DFT results

According to r2SCAN, Mg₂IrPd in P4/mmm has a 5d-projected local density of states at the Fermi level per eV per iridium atom of 0.42 and a 4d-projected local density of states at the Fermi level per eV per palladium atom of 0.13. At the r2SCAN+U level, CuV₆O₁₅ in P1 shows a 3d-projected local density of states at the Fermi level per eV per copper atom of 2.44, a 3d-projected local density of states at the Fermi level per eV per vanadium atom of 0.20 and a 2p-projected local density of states at the Fermi level per eV per oxygen atom of 0.044. According to r2SCAN, Ti₅TaAl₂ in Pbam has a 3d-projected local density of states at the Fermi level per eV per titanium atom of 0.87, a 5d-projected local density of states at the Fermi level per eV per tantalum atom of 0.72 and a 3p-projected local density of states at the Fermi level per eV per aluminum atom of 0.19. According to r2SCAN, Sc₃IrSi₃ in Pnma has a 3d-projected local density of states at the Fermi level per eV per scandium atom of 0.71, a 5d-projected local density of states at the Fermi level per eV per iridium atom of 0.43 and a 3p-projected local density of states at the Fermi level per eV per silicon atom of 0.15. According to r2SCAN, LaAg₂GaGe in P4/nmm has a 5d-projected local density of states at the Fermi level per eV per lanthanum atom of 0.60, a 4f-projected local density of states at the Fermi level per eV per lanthanum atom of 0.094, a 4d-projected local density of states at the Fermi level per eV per silver atom of 0.077, a 4s-projected local density of states at the Fermi level per eV per gallium atom of 0.048, a 4p-projected local density of states at the Fermi level per eV per gallium atom of 0.37 and a 4s-projected local density of states at the Fermi level per eV per germanium atom of 0.019. According to r2SCAN, V2NiSi in P4/mmm has a 3d-projected local density of states at the Fermi level per eV per vanadium atom of 0.73, a 3d-projected local density of states at the Fermi level per eV per nickel atom of 0.51 and a 3p-projected local density of states at the Fermi level per eV per silicon atom of 0.14. At the r2SCAN level, Y₁₀Ga₃Sb₃ in P6̄2m shows a 4d-projected local density of states at the Fermi level per eV per yttrium atom of 0.61, a 4s-projected local density of states at the Fermi level per eV per gallium atom of 0.005, a 4p-projected local density of states at the Fermi level per eV per gallium atom of 0.19, a 5s-projected local density of states at the Fermi level per eV per antimony atom of 0.007 and a 5p-projected local density of states at the Fermi level per eV per antimony atom of 0.052. According to r2SCAN, Y₃Pd₁₂Ga in P4/mmm has a 4d-projected local density of states at the Fermi level per eV per yttrium atom of 0.42, a 4d-projected local density of states at the Fermi level per eV per palladium atom of 0.47, a 4s-projected local density of states at the Fermi level per eV per gallium atom of 0.15 and a 4p-projected local density of states at the Fermi level per eV per gallium atom of 0.21. At the r2SCAN+rVV10 level, Y₈Ge₃BiTe₄ in R3̄m shows a 5p-projected local density of states at the Fermi level per eV per tellurium atom of 0.038. According to r2SCAN, Mg₈Ni₂In in C2/m has a 3d-projected local density of states at the Fermi level per eV per nickel atom of 0.30, a 5s-projected local density of states at the Fermi level per eV per indium atom of 0.060 and a 5p-projected local density of states at the Fermi level per eV per indium atom of 0.58. At the r2SCAN level, Sc₃NiIr₂Sn₃ in P6̄2m shows a 3d-projected local density of states at the Fermi level per eV per scandium atom of 0.23, a 3d-projected local density of states at the Fermi level per eV per nickel atom of 0.10, a 5d-projected local density of states at the Fermi level per eV per iridium atom of 0.16, a 5s-projected local density of states at the Fermi level per eV per tin atom of 0.007 and a 5p-projected local density of states at the Fermi level per eV per tin atom of 0.14. According to r2SCAN, Nb3V3Sb2 in Pmm2 has a 4d-projected local density of states at the Fermi level per eV per niobium atom of 0.32, a 3d-projected local density of states at the Fermi level per eV per vanadium atom of 0.60, a 5s-projected local density of states at the Fermi level per eV per antimony atom of 0.003 and a 5p-projected local density of states at the Fermi level per eV per antimony atom of 0.025. According to r2SCAN, 6H-perovskite Ba₃LuIr₂O₉ has a 5d-projected local density of states at the Fermi level per eV per barium atom of 0.044, a 5d-projected local density of states at the Fermi level per eV per lutetium atom of 0.020, a 4f-projected local density of states at the Fermi level per eV per lutetium atom of 0.017, a 5d-projected local density of states at the Fermi level per eV per iridium atom of 0.98 and a 2p-projected local density of states at the Fermi level per eV per oxygen atom of 0.22. At the r2SCAN level, MgPd₈In₂ in C2/m shows a 4d-projected local density of states at the Fermi level per eV per palladium atom of 0.29, a 5s-projected local density of states at the Fermi level per eV per indium atom of 0.063 and a 5p-projected local density of states at the Fermi level per eV per indium atom of 0.30. According to r2SCAN, Hf4InAsN2 in P-6m2 has a 5d-projected local density of states at the Fermi level per eV per hafnium atom of 0.48, a 5s-projected local density of states at the Fermi level per eV per indium atom of 0.041, a 5p-projected local density of states at the Fermi level per eV per indium atom of 0.26, a 4s-projected local density of states at the Fermi level per eV per arsenic atom of 0.015, a 4p-projected local density of states at the Fermi level per eV per arsenic atom of 0.071 and a 2p-projected local density of states at the Fermi level per eV per nitrogen atom of 0.064. At the r2SCAN level, Pd₅Ag₂Sn in I4/mmm shows a 4d-projected local density of states at the Fermi level per eV per palladium atom of 0.12, a 4d-projected local density of states at the Fermi level per eV per silver atom of 0.029, a 5s-projected local density of states at the Fermi level per eV per tin atom of 0.096 and a 5p-projected local density of states at the Fermi level per eV per tin atom of 0.20. At the r2SCAN level, V₂CrFe in Fm3̄m shows a 3d-projected local density of states at the Fermi level per eV per vanadium atom of 0.57, a 3d-projected local density of states at the Fermi level per eV per chromium atom of 0.30 and a 3d-projected local density of states at the Fermi level per eV per iron atom of 0.32. At the r2SCAN level, Sc₄Ni₂RuIn in R3̄m shows a 3d-projected local density of states at the Fermi level per eV per scandium atom of 0.34, a 3d-projected local density of states at the Fermi level per eV per nickel atom of 0.53, a 4d-projected local density of states at the Fermi level per eV per ruthenium atom of 0.28, a 5s-projected local density of states at the Fermi level per eV per indium atom of 0.036 and a 5p-projected local density of states at the Fermi level per eV per indium atom of 0.36. According to r2SCAN, LaEuGa₃O₇ in Cmm2 has a 5d-projected local density of states at the Fermi level per eV per lanthanum atom of 0.003, a 4f-projected local density of states at the Fermi level per eV per lanthanum atom of 0.002, a 5d-projected local density of states at the Fermi level per eV per europium atom of 0.012, a 4f-projected local density of states at the Fermi level per eV per europium atom of 2.38, a 4s-projected local density of states at the Fermi level per eV per gallium atom of 0.004 and a 4p-projected local density of states at the Fermi level per eV per gallium atom of 0.002. According to r2SCAN, Pd₈AuIn₂ in C2/m has a 4d-projected local density of states at the Fermi level per eV per palladium atom of 0.36, a 5d-projected local density of states at the Fermi level per eV per gold atom of 0.13, a 5s-projected local density of states at the Fermi level per eV per indium atom of 0.069 and a 5p-projected local density of states at the Fermi level per eV per indium atom of 0.28. At the r2SCAN level, PuRhAsH in P4/nmm shows a 6d-projected local density of states at the Fermi level per eV per plutonium atom of 0.30, a 5f-projected local density of states at the Fermi level per eV per plutonium atom of 1.38, a 4d-projected local density of states at the Fermi level per eV per rhodium atom of 0.24, a 4s-projected local density of states at the Fermi level per eV per arsenic atom of 0.012, a 4p-projected local density of states at the Fermi level per eV per arsenic atom of 0.14 and a 1s-projected local density of states at the Fermi level per eV per hydrogen atom of 0.013. According to r2SCAN, Pa₃Be₂Si₄ in C2/m has a 6d-projected local density of states at the Fermi level per eV per protactinium atom of 0.39, a 5f-projected local density of states at the Fermi level per eV per protactinium atom of 1.58 and a 3p-projected local density of states at the Fermi level per eV per silicon atom of 0.13. At the r2SCAN level, Hf₂MoIr in P4/mmm shows a 5d-projected local density of states at the Fermi level per eV per hafnium atom of 0.32, a 4d-projected local density of states at the Fermi level per eV per molybdenum atom of 1.24 and a 5d-projected local density of states at the Fermi level per eV per iridium atom of 0.41. At the r2SCAN level, Pd₂InSi in P2₁/c shows a 4d-projected local density of states at the Fermi level per eV per palladium atom of 0.15, a 5s-projected local density of states at the Fermi level per eV per indium atom of 0.053, a 5p-projected local density of states at the Fermi level per eV per indium atom of 0.22 and a 3p-projected local density of states at the Fermi level per eV per silicon atom of 0.24.